When SrVO<sub>3</sub> (Pm-3m) (in the SrMoO<sub>3</sub> lattice) is calculated with DFT-PBEsol (remark: doubtful: the k-mesh, or the interpolation on it, may be too coarse), the magnetic moment is 0.07 μB per atom.
We ran DFT-PBEsol on Ca2TiSiO6 (Fm-3m) (+3% biaxial strain in the (001) plane) and found that its energy relative to the unstrained cell is 21.40 meV/atom and its mean in-plane stress, positive in tension is 10.69 GPa.
When Ir<sub>2</sub>PtNiSi<sub>4</sub> (Pm) is calculated with DFT-r2SCAN, the formation energy is -0.69 eV per atom.
When rhombohedral Bi<sub>2</sub>Se<sub>3</sub> (R-3m) is calculated with PET-OMat-S+D3(BJ) (machine-learned potential), the elastic constant C44 is 21.20 GPa and the Poisson's ratio (Hill average) is 0.283.
We ran rev-vdW-DF2 on Ge<sub>2</sub>SbGaTe<sub>5</sub> (P3m1) ((0001) plane strained biaxially by -0.5%) and found that its density of states within about 0.2 eV of the Fermi level is 0.295 states/eV per atom, its energy relative to the unstrained cell is 0.386 meV/atom and its mean in-plane stress, positive in tension is -0.358 GPa.
We ran DFT-PBE on Nb<sub>3</sub>Ru<sub>2</sub>Al<sub>3</sub> (Pmm2) and found that its density is 7.385 g/cm³, its mean distance to the nearest neighbour is 2.668 Å, its lattice constant a is 3.311 Å, its lattice constant b is 4.359 Å, its lattice constant c is 8.753 Å and its mean distance from the Nb site to its 14 nearest neighbours is 2.933 Å.
When D019 Ti3Ga (P63/mmc) (+1.5% uniaxial strain along [11-20], other dimensions held) is calculated with PET-MAD-S 1.6+D3(BJ) (machine-learned potential), the lowest optical phonon at the zone centre (negative if imaginary) is 128.7 cm⁻¹.
When TiNbVSi6 (P2) is calculated with DFT (LDA) (remark: doubtful: it includes the strain energy of another functional's geometry), the formation energy is -0.63 eV per atom.